Simulation summary

Calculations on a neutral Sb vacancy (site 5 of 6) in a sheet of Sb6S4Se2Te3 (30-atom cell, from the pure elements) with DFT-PBEsol yield a ΔEf of 1.58 eV. Calculations on a neutral Cu vacancy in MgCu2SnTe4 (P-42m) (32-atom cell, from the pure elements) with SevenNet-0 (machine-learned potential) yield a ΔEf of 0.41 eV. With hybrid DFT (HSE06), we obtain for a neutral Sc monovacancy (V_Sc) (site 1 of 2) in Y2ScInN4 (C2/m) (supercell size: 32 atoms, reference: pure elements) (remark: doubtful: it includes the strain energy of another functional's geometry) a ΔEf of 9.67 eV. With vdW-DF2, we obtain for a neutral He interstitial in K6O2ClBr (Cmmm) (30-atom cell, from the pure elements) (remark: doubtful: it includes the strain energy of another functional's geometry) a ΔEf of 0.20 eV. Calculations on a neutral Tl monovacancy (V_Tl) (10-fold site) in Sr5Tl3 (Fmmm) (32-atom supercell, Sr-rich conditions) with PET-OMat-S (machine-learned potential) yield a ΔEf of 0.41 eV. Calculations on the neutral La self-interstitial (La_i) in La4PdAg3 (Pmm2) (supercell size: 32 atoms, reference: pure elements) with optB88-vdW (remark: doubtful: it includes the strain energy of another functional's geometry) yield a ΔEf of 2.20 eV. With DFT-PBEsol, we obtain for a neutral In monovacancy (v_In) (site 1 of 2) in ZnIn2VO6 (P1) (supercell size: 30 atoms, reference: pure elements) a ΔEf of 1.30 eV. With DFT-PBEsol, we obtain for a neutral Al-on-In antisite defect (Al_In) in InAlB2N4 (Pm) (supercell size: 32 atoms, reference: pure elements) a ΔEf of -3.79 eV. Calculations on a neutral Te-on-Ta antisite defect (Te_Ta) (6-fold site) in TaWS3Te (P1) (supercell size: 24 atoms, reference: pure elements) with hybrid DFT (HSE06) (remark: doubtful: it includes the strain energy of another functional's geometry) yield a ΔEf of 6.46 eV. Calculations on a neutral In-on-Ga antisite defect (In_Ga) (site 1 of 4) in InGa4NAs4 (Cm) (supercell size: 30 atoms, reference: pure elements) with AM05 (remark: doubtful: it includes the strain energy of another functional's geometry) yield a ΔEf of 0.56 eV. With DFT-PBEsol, we obtain for a neutral N interstitial in Hf4BN3 (Pm-3m) (32-atom cell, from the pure elements) a ΔEf of 1.81 eV. Calculations on a neutral Ga-on-Sb antisite defect (Ga_Sb) in Ni5Ga2Sb (I4/mmm) (supercell size: 32 atoms, reference: pure elements) with r2SCAN+SOC (remark: doubtful: it includes the strain energy of another functional's geometry) yield a ΔEf of -0.53 eV. With N12, we obtain for a neutral In monovacancy (V_In) in Fr2AgInCl6 (Fm-3m) (supercell size: 40 atoms, reference: pure elements) a ΔEf of 4.81 eV. Calculations on a neutral Mo-on-Se antisite (next to 3 Mo) in WMo3S4Se4 (Pmm2) (24-atom cell, from the pure elements) with r2SCAN+rVV10 yield a ΔEf of 4.82 eV. Calculations on a neutral Al vacancy (site 1 of 2) in Ga2AlP3 (Pm) (24-atom cell, from the pure elements) with DFT-PBEsol (remark: doubtful) yield a ΔEf of 4.68 eV. With DFT (LDA), we obtain for a neutral O monovacancy (V_O) (site 1 of 4) in Sc3GaO6 (Cmc21) (supercell size: 40 atoms, reference: pure elements) (remark: doubtful: it includes the strain energy of another functional's geometry) a ΔEf of 4.98 eV.